When the reaction Si2H6(g) → SiH3* + SiH3* (dissociative adsorption) at the two atoms of one dimer (bare Si and bare Si) on Si(001) 2×1 surface, H-terminated away from the reaction site, with one P atom in the nearest top-layer site of the same kind not bonded to the reaction site (no P–H bond, A = 2.36 nm²) is calculated with RPBE//r²SCAN+rVV10 (remark: not checked against measurements), the pre-reaction adsorption energy, negative when bound is 0.10 eV and the energy of the product relative to the separated reactants is -1.92 eV.
When the etch step (*Si)2(*SiH)SiH + HCl(g) → (*Si)(*SiH)SiHCl + *SiH (HCl breaking the Si-Si back bond; biaxially strained by -2%) on Si(100)-(2×1), with one H on each dimer atom (1.14 nm² cell) is calculated with rev-vdW-DF2//r²SCAN+rVV10 (remark: not checked against measurements), the initial-state adsorption energy Ead (negative for binding) is -0.17 eV and the E(product) − E(separated reactants) is -0.13 eV.
We ran rev-vdW-DF2//r²SCAN+rVV10 on the reaction Si2H6(g) → SiH3* + SiH3* (dissociative adsorption) at the two atoms of one dimer (bare Si and bare Si) on otherwise H-covered Si0.5Ge0.5(001)-2×1, strained to the lattice of Si (−2.0%) (2.36 nm² cell) (remark: not checked against measurements; one random arrangement of the alloy) and found that its pre-reaction adsorption energy, negative when bound is -0.40 eV and its energy of the product relative to the separated reactants is -2.40 eV.
When the reaction O-H* + Mo(NtBu)2(NMe2)2 → O-Mo(NtBu)2(NMe2)* + HNMe2 (first ligand exchange) on α-cristobalite SiO2(101) surface with a single-silanol density of 4.9 nm⁻² (in-plane supercell area 1.63 nm²) is calculated with HSE06-D3(BJ)//r²SCAN+rVV10 (remark: not checked against measurements), the pre-reaction adsorption energy, negative when bound is -1.29 eV, the reaction energy ΔE, separated reactants → separated products is -1.33 eV, the reaction energy ΔE, separated reactants → separated products, at the most favorable site found is -1.51 eV, the energy of reaction from isolated reactants to adsorbed products, before any product desorbs is -1.66 eV and the E_des of the gaseous product is 0.33 eV.
We ran r²SCAN+rVV10 on the reaction PH3(g) → PH2* + H* (dissociative adsorption; PH2 goes to the Ga atom and H to the P atom) at the two atoms of one dimer (bare Ga and bare P) on clean GaP(001)-2×4 with mixed dimers (2.36 nm² cell) (remark: not checked against measurements) and found that its pre-reaction adsorption energy, negative when bound is -0.72 eV and its energy of the product relative to the separated reactants is -0.96 eV.
We ran r²SCAN+rVV10 on the etch step *Ga + *NH2 + HF(g) → *Ga-F + NH3(g) (HF turning NH2 into NH3) on GaN(0001) (0.75 ML NH2 + 0.25 ML NH3, occupying all Ga top sites) (1.05 nm² slab cell) (remark: not checked against measurements; the polar slab has an unscreened field) and found that its binding energy of the reactant on the surface before reaction (negative if bound) is -0.53 eV, its overall reaction energy, separated reactants to separated products is -1.29 eV, its ΔE_rxn (separated reactants → separated products, most favourable site found) is -1.29 eV and its energy of reaction from the isolated reactants to the adsorbed products, without desorption is -0.21 eV.
When the reaction B2H6(g) → BH3* + BH3(g) (dissociative adsorption) at the two atoms of one dimer (bare Si and bare Si) on otherwise H-covered Si(001)-2×1, with one Ga atom just under the site (2.36 nm² cell) is calculated with RPBE//r²SCAN+rVV10 (remark: not checked against measurements), the pre-reaction adsorption energy, negative when bound is 0.20 eV, the reaction energy ΔE, separated reactants → separated products is 1.29 eV and the reaction energy ΔE, separated reactants → separated products, at the most favorable site found is 0.59 eV.
When the reaction C2H2(g) → C2H2* (addition to dangling bonds; one C atom bonds to the bare site) at a bare C atom on otherwise H-covered 4H-SiC(000-1) (a neighbouring C bears H, 0.98 nm² cell) is calculated with HSE06-D3(BJ)//r²SCAN+rVV10 with a CCSD(T) cluster correction (remark: not checked against measurements), the pre-reaction adsorption energy, negative when bound is -0.25 eV and the energy of the product relative to the separated reactants is -1.24 eV.
When the reaction N-H* + AlMe2Cl → N-AlMeCl* + CH4 (first ligand exchange) on β-Si3N4(0001) with mixed NH2 (6.0 per nm²) and NH (6.0 per nm²) termination (in-plane supercell area 1.50 nm²) is calculated with ωB97M-V//r²SCAN+rVV10 (remark: not checked against measurements), the pre-reaction adsorption energy, negative when bound is -1.75 eV, the reaction energy ΔE, separated reactants → separated products is -1.35 eV, the reaction energy ΔE, separated reactants → separated products, at the most favorable site found is -2.21 eV, the energy of reaction from isolated reactants to adsorbed products, before any product desorbs is -1.54 eV and the E_des of the gaseous product is 0.19 eV.
When the ligand transfer F* + SiCl2(CH3)2 → Cl* + SiFCl(CH3)2, which hands Cl to a top Hf atom (originally bonded to 5 F and 3 O) on fluorinated m-HfO2(-111), F areal density 18.3 × 10¹⁴ cm⁻² (1.31 nm² slab cell) is calculated with RPBE//r²SCAN+rVV10 (remark: not checked against measurements; the starting site has a lower form; the surface is metastable, as it has a lower form), the binding energy of the reactant on the surface before reaction (negative if bound) is 0.33 eV and the energy of reaction from the isolated reactants to the adsorbed products, without desorption is 2.23 eV.
We ran ωB97M-V//r²SCAN+rVV10 on the ligand transfer F* + SiHCl(CH3)2 → Cl* + SiHF(CH3)2, which hands Cl to a top Ga atom (originally bonded to 3 F and 2 O) on fluorinated beta-Ga2O3(010), 11.6 F/nm² (1.37 nm² slab cell) (remark: not checked against measurements; the surface is metastable, as it has a lower form) and found that its binding energy of the reactant on the surface before reaction (negative if bound) is -1.07 eV and its energy of reaction from the isolated reactants to the adsorbed products, without desorption is -0.63 eV.
When the ligand transfer F* + SiCl3(CH3) → Cl* + SiFCl2(CH3), which hands Cl to a top Zn atom (originally bonded to 4 F and 1 O) on fluorinated wz-ZnO(10-10), 11.9 F nm⁻² (1.34 nm² slab cell) is calculated with r²SCAN+rVV10 (remark: not checked against measurements; the surface is metastable, as it has a lower form), the binding energy of the reactant on the surface before reaction (negative if bound) is -0.61 eV, the overall reaction energy, separated reactants to separated products is -1.06 eV, the energy of reaction from the isolated reactants to the adsorbed products, without desorption is -1.07 eV and the desorption energy (E_des) of the gas-phase product is 0.01 eV.
When the ligand transfer F* + GeCl4 → Cl* + GeFCl3, which hands Cl to a top Hf atom (originally bonded to 6 F) on HfF4(100) slab (1.52 nm² slab cell) is calculated with RPBE//r²SCAN+rVV10 (remark: not checked against measurements), the binding energy of the reactant on the surface before reaction (negative if bound) is 0.62 eV, the overall reaction energy, separated reactants to separated products is 0.45 eV, the energy of reaction from the isolated reactants to the adsorbed products, without desorption is 1.14 eV and the desorption energy (E_des) of the gas-phase product is -0.69 eV.
When the ligand transfer F* + Al(CH3)3 → CH3* + AlF(CH3)2, which hands CH3 to the added Zr atom (originally bonded to 6 F) on β-ZrF4(100) with one added ZrF4 unit (1.54 nm² cell) is calculated with r²SCAN+rVV10 (remark: not checked against measurements), the binding energy of the reactant on the surface before reaction (negative if bound) is -1.34 eV, the energy of reaction from the isolated reactants to the adsorbed products, without desorption is -1.64 eV and the overall reaction energy for the lowest-energy surface structure found, separated reactants to separated products is 0.24 eV.
We ran HSE06-D3(BJ)//r²SCAN+rVV10 with a ωB97M-V cluster correction on the reaction PH3(g) + H* → PH2* + H2(g) (exchange with a surface group; the two bonds swap partners) at a surface Ge atom on H-covered Ge(111) (1.25 nm² cell) (remark: not checked against measurements) and found that its pre-reaction adsorption energy, negative when bound is -0.19 eV, its reaction energy ΔE, separated reactants → separated products is -0.33 eV, its energy of reaction from isolated reactants to adsorbed products, before any product desorbs is -0.38 eV and its E_des of the gaseous product is 0.05 eV.
We ran HSE06-D3(BJ)//r²SCAN+rVV10 on the reaction BH3(g) → BH2* + H* (dissociative adsorption) at the two atoms of one dimer (bare Ge and bare Ge) on clean Ge0.875Sn0.125(001)-2×1, strained to the lattice of Ge (−1.9%) (2.56 nm² cell) (remark: not checked against measurements; one random arrangement of the alloy) and found that its pre-reaction adsorption energy, negative when bound is -1.42 eV.
We ran RPBE//r²SCAN+rVV10 on the reaction H2(g) + CH3* → H* + CH4(g) (exchange with a surface group; the molecule's H atom bonds to the surface group's C atom, and the rest of the molecule stays on the surface) at a surface Ga atom on otherwise clean GaAs(001)-c(4×4)α (a neighbouring As bears H, the dimer is the middle one of its block, 1.28 nm² cell) (remark: not checked against measurements) and found that its pre-reaction adsorption energy, negative when bound is -0.01 eV, its reaction energy ΔE, separated reactants → separated products is -0.41 eV, its energy of reaction from isolated reactants to adsorbed products, before any product desorbs is -0.33 eV and its E_des of the gaseous product is -0.08 eV.
We ran ωB97M-V//r²SCAN+rVV10 on the ligand transfer F* + TiCl4 → Cl* + TiFCl3, which hands Cl to a top Al atom (originally bonded to 5 F) on α-AlF3(11-20) (1.39 nm² cell) (remark: not checked against measurements; a ligand has nearly transferred in the adsorbed state) and found that its binding energy of the reactant on the surface before reaction (negative if bound) is -1.54 eV.
We ran HSE06-D3(BJ)//r²SCAN+rVV10 on the reaction AsH2C(CH3)3(g) + CH3* → AsHC(CH3)3* + CH4(g) (exchange with a surface group; the molecule's H atom bonds to the surface group's C atom, and the rest of the molecule stays on the surface) at a surface In atom on otherwise clean mixed-dimer InP(001)-(2×4) surface (next to an H-covered P atom, in-plane cell area 2.77 nm²) (remark: not checked against measurements) and found that its pre-reaction adsorption energy, negative when bound is -1.09 eV, its reaction energy ΔE, separated reactants → separated products is -1.51 eV, its energy of reaction from isolated reactants to adsorbed products, before any product desorbs is -1.66 eV and its E_des of the gaseous product is 0.15 eV.
We ran r²SCAN+rVV10 on the reaction O-H* + SiH4 → O-SiH3* + H2 (first ligand exchange) on hydroxylated α-Al2O3(0001) surface (15.3 bridging OH nm⁻²) (in-plane supercell area 1.37 nm²) (remark: not checked against measurements) and found that its pre-reaction adsorption energy, negative when bound is -0.29 eV, its reaction energy ΔE, separated reactants → separated products is 0.73 eV, its reaction energy ΔE, separated reactants → separated products, at the most favorable site found is -1.00 eV, its energy of reaction from isolated reactants to adsorbed products, before any product desorbs is 0.64 eV and its E_des of the gaseous product is 0.10 eV.
We ran RPBE//r²SCAN+rVV10 on the reaction SiH3CH3(g) → SiH2CH3* + H* (dissociative adsorption) at the two atoms of one dimer (bare Si and bare Si) on clean Si0.75Ge0.25(001)-(2×1) (in-plane supercell area 2.41 nm²) (remark: not checked against measurements; one random arrangement of the alloy) and found that its pre-reaction adsorption energy, negative when bound is 0.04 eV and its energy of the product relative to the separated reactants is -1.61 eV.
We ran r²SCAN+rVV10 on the ligand transfer O* + NbF5 → O-NbF4* + F*, which hands F to a top In atom (originally bonded to 5 O) on clean In2O3(111) slab with the bixbyite structure (1.78 nm² slab cell) (remark: not checked against measurements) and found that its binding energy of the reactant on the surface before reaction (negative if bound) is -2.57 eV, its E(product) − E(separated reactants) is -2.11 eV and its ΔE_rxn (separated reactants → product, most favourable site found) is -2.17 eV.
We ran RPBE//r²SCAN+rVV10 on the reaction O-Hf(NMe2)3* + H2O → O-Hf(NMe2)2(OH)* + HNMe2 (co-reactant's ligand exchange; following O-H* + Hf(NMe2)4 → O-Hf(NMe2)3* + HNMe2; the grafted Hf is bonded to two O and one OH of the surface) on hydroxylated monoclinic ZrO2(001), with 7.5 bridging OH per nm² (1.07 nm² cell) (remark: not checked against measurements) and found that its pre-reaction adsorption energy, negative when bound is -0.13 eV, its reaction energy ΔE, separated reactants → separated products is -0.79 eV, its reaction energy ΔE, separated reactants → separated products, at the most favorable site found is -1.76 eV, its energy of reaction from isolated reactants to adsorbed products, before any product desorbs is -0.45 eV and its E_des of the gaseous product is -0.34 eV.